uncovered Ru(0001) compared with a SiOCH surrogate, methylated amorphous SiO2 carrying 2.8 Si-bound CH3 and 1.4 OH per nm², initial uptake of tricarbonyl(trimethylenemethane)ruthenium after the inhibitor 1,2,4-triazole (100 Pa; a full layer wherever it stays), precursor partial pressure 10 Pa | transition-state theory on optB88-vdW//r²SCAN+rVV10 (no better than guessing on published processes) (remark: r2SCAN+rVV10 missed its lab check on sticking probabilities; first steps on ideal surfaces, not a film's selectivity; one patch of a glass that a learned potential made; the limits are for a further step that takes 1 s or no time; the slab may have a lower form; this approach missed its lab check on selectivity; uptake on Ru(0001) may be too high; uptake on SiOCH may be too low) | lower limit of log10 of the uptake rate on Ru(0001) over that on SiOCH (250 °C) -0.6 | lower limit of log10 of the uptake rate on Ru(0001) over that on SiOCH (350 °C) -2.5 | upper limit of log10 of the uptake rate on Ru(0001) over that on SiOCH (250 °C) 1.1 | upper limit of log10 of the uptake rate on Ru(0001) over that on SiOCH (350 °C) 3.3